formula; space group; case; method; remark; result
CaNaCO3F; No. 187; -; r²SCAN; -; electron effective mass m* 0.65 m₀
AlRhTiMg; No. 216; -; r²SCAN; -; electron effective mass m* 1.38 m₀
YbCs2Cl4; No. 139; at 4.5 gigapascals; GGA-PBEsol; without LO-TO splitting; maximum zone-center phonon frequency (no LO-TO splitting) 331 cm^-1
Ga2AlInSb4; No. 82; -; r²SCAN; -; atomic volume 30.5 A^3/atom
InCsBr2; No. 166; +2.25% (0001) biaxial strain, out-of-plane dimension fixed; CHGNet 0.3.0 (machine-learned potential); -; "strain-induced change in total energy 1.935 meV/atom; average of the two in-plane principal stresses (tension taken as positive) 0.358 GPa"
Nb2TiSi2; No. 127; -; WC; doubtful: it includes the strain energy of another functional's geometry; formation enthalpy -0.80 eV per atom
AuAgTi6; No. 200; -; WC; -; DOS within ~0.4 eV of EF 1.163 states/eV per atom
stannite ZnCu2SiTe4; -; -; BLYP+D3(BJ)-ATM; -; formation enthalpy -0.10 eV per atom
In3Zn3As2PTe3; No. 8; -; vdW-DF2; -; atomic volume 31.7 A^3/atom
RuOsP4; No. 10; -; GW (G0W0 from HSE06); -; theoretical min. direct gap 1.596 eV
BaMgC2O6; R-3; -; GGA-PBEsol; -; "isotropic shear modulus μ (Hill approximation) 31.52 GPa; Hill Young's modulus EH 82.83 GPa; C11 186.2 GPa; C12 66.75 GPa; C13 45.86 GPa"
ScCsO2; No. 194; -; TASK; -; theoretical energy gap 3.78 eV
In2B3As3Sb2; No. 44; at 16 gigapascals; HSE12s; -; theoretical energy gap 0.00 eV
diiron phosphide; No. 140; -; GGA-PBEsol; without LO-TO splitting; maximum zone-center phonon frequency (no LO-TO splitting) 481 cm^-1
Ti3NbV2Bi2; I4mm; -; r²SCAN; -; "DOS within ~0.4 eV of EF 0.818 states/eV per atom; highest phonon frequency at q = 0 for the cell used in the calculation 258.4 cm^-1; energy of mixing ΔE_mix (reference states: Ti2VBi and Nb2VBi, both in space group P4/mmm) -5.883 meV/atom"
In2Ga3AlSb6; P3m1; -; MS1; -; atomic volume 31.2 A^3/atom